DFT results

compound & space group & functional & result \\
\hline
Zr2NiPdSn2 & Pm & r2SCAN meta-GGA & hole eff. mass (b direction) 0.71 m_e; m$_h$* (2° from a) 0.93 m_e; hole effective mass at 2° from the normal to the ab plane 4.0 m_e \\
C$_{10}$H$_8$O$_4$ & P$\bar{1}$ & r²SCAN+rVV10 & E$_f$ -0.32 eV atom⁻¹ \\
ordered Mg$_{0.5}$Zn$_{0.5}$Se$_{0.5}$S$_{0.5}$ & P3m1 & r2SCAN meta-GGA & EFG tensor eigenvalue V$_{zz}$ for Mg 0.53 ×10²¹ V/m²; EFG asymmetry (Mg) 0.00; Mg NQCC (absolute value) 2.56 MHz; highest Mg NQR frequency 0.769 MHz; EFG tensor eigenvalue V$_{zz}$ for Zn -0.91 ×10²¹ V/m²; EFG asymmetry (Zn) 0.00 \\
TiPdAu$_4$ & C2/m & r2SCAN meta-GGA & Ti 3d orbital occupancy per atom 2.8; occupied Ti 3d band centre relative to E$_F$ -2.18 eV; Pd 4d orbital occupancy per atom 9.4; occupied Pd 4d band centre relative to E$_F$ -2.68 eV; Au 5d orbital occupancy per atom 9.7; occupied Au 5d band centre relative to E$_F$ -4.80 eV \\
MgCo$_6$Ge$_6$ & P6/mmm & r2SCAN meta-GGA & compression modulus 176 GPa \\
ordered Rb$_{0.5}$K$_{1.5}$PdAs & Pm & HSE06 hybrid DFT & highest As on-site moment magnitude within atom-centered spheres 0.16 μB; highest Pd on-site moment magnitude within atom-centered spheres 0.15 μB \\
Y$_3$TiO$_5$(OH)$_3$ & P2$_1$/m & r2SCAN meta-GGA & E above hull 0.0 meV atom⁻¹; atomization energy per atom 6.11 eV atom⁻¹; ρ$_{calc}$ 4.52 g/cm^3 \\
orthorhombic NaScSe2O6 & Pnma & r²SCAN shifted to the HSE06 gap & energy at which direct absorption first reaches 1 per micrometre 5.61 eV; calculated absorption onset relative to the band gap 0.23 eV; energy at which direct absorption first reaches 10 per micrometre 5.77 eV; direct absorption coefficient at 589 nm 0.00 per μm; ideal solar cell efficiency η (thickness L = 0.5 μm, direct absorption) 0.0 % \\